First-principles data

| Formula | Space group | Case | Theory | Remark | Result |
|---|---|---|---|---|---|
| alpha-Al2O3 | R-3c | vacancy of O next to interstitial H, charge 0, spin 1/2, about C1 symmetry, nucleus: Al with 1 H at 1.81 Å and 5 O at 1.85 to 2.04 Å, 3.6 Å from the atom with the most spin | r2SCAN on HSE06 geometries | this charge is never the stable one; the isotropic part lacks core polarization | isotropic ²⁷Al hyperfine coupling a 43.8 MHz; axial ²⁷Al hyperfine coupling b (A∥ = a + 2b) 3.32 MHz |
| double tellurium vacancy on neighbouring sites of one atomic plane in unsupported monolayer GaTe | - | - | rev-vdW-DF2 | such values missed their lab check | transition level above valence band (+1/0) -0.02 eV; transition level below conduction band (+1/0) 1.47 eV; transition level relative to the vacuum level (+1/0) -5.52 eV; transition level above valence band (0/-1) 1.01 eV; transition level below conduction band (0/-1) 0.44 eV; transition level relative to the vacuum level (0/-1) -4.49 eV |
| rutile GeO2 | P42/mnm | Ga on Ge's site next to interstitial H, charge 0, C1 symmetry, atom: the defect's H, with 1 O as neighbours | r2SCAN meta-GGA | - | on-site force constant (stiffest axis, with all other atoms held) 40.0 eV/Å²; on-site force constant (middle axis, with all other atoms held) 5.81 eV/Å²; on-site force constant (softest axis, with all other atoms held) 2.48 eV/Å²; harmonic zero-point energy with H less that with D 95 meV |
| magnesium–calcium neutral-atom pair in isolation | - | lowest electronic state found, positive when Ca carries the partial positive charge | scalar-relativistic r2SCAN | - | dipole moment (0.125 Å apart) -1.32 D; dipole moment (0.15 Å apart) -1.60 D; dipole moment (0.2 Å apart) -1.53 D; dipole moment (0.25 Å apart) 1.97 D; dipole moment (0.3 Å apart) 2.25 D; dipole moment (0.35 Å apart) 2.33 D |
| SiO2 | P3121 | cleavage on the (0001) plane, α-quartz structure, cut between atomic planes 0.54 Å apart, with O outermost on both sides | r2SCAN meta-GGA | on a k-mesh that may miss the band edges | computed band gap (at a rigid opening of 0.15 Å) 6.40 eV; computed band gap (at a rigid opening of 0.3 Å) 5.98 eV; computed band gap (at a rigid opening of 0.45 Å) 5.48 eV; computed band gap (at a rigid opening of 0.5 Å) 5.29 eV; computed band gap (at a rigid opening of 0.6 Å) 4.90 eV; computed band gap (at a rigid opening of 0.8 Å) 4.13 eV |
| diamond cubic elemental silicon | Fd-3m, No. 227 | boron in an interstitial position, M_tot = 1 μ_B at q = 0, M_tot = 0 μ_B at q = -1 | HSE06 hybrid DFT | one charge is never the lowest (negative U); such values missed their lab check | emission width at 0 K (hole capture at charge -1) 0.16 eV |
| rhombohedral yttrium oxide fluoride | - | nitrogen in an interstitial position, μi = μi(pure element) for every species | r2SCAN with HSE06 band edges | a lower state may be missing; not checked against measurements | formation energy with Fermi level in mid gap 4.24 eV; most stable charge with Fermi level in mid gap -1 e |
| metallic rhodium (Rh) | Fm-3m, No. 225 | (111) cleavage through a layer of substitutional Be on Rh sites, Be areal density 4.0 nm⁻², i.e. 1 per 4 in-plane primitive cells, uncharged cell, interlayer spacing 2.19 Å at the cut | PBEsol on rescaled r2SCAN geometries | not checked against measurements; may be of another magnetic state | change in the rigid work of separation per Be atom (from the pure crystal's) 0.01 eV; peak traction (in rigid separation, estimated at r2SCAN's peak opening) 36.8 GPa; relative change in the peak traction (from the pure crystal's, estimated at r2SCAN's peak opening) -2.8 % |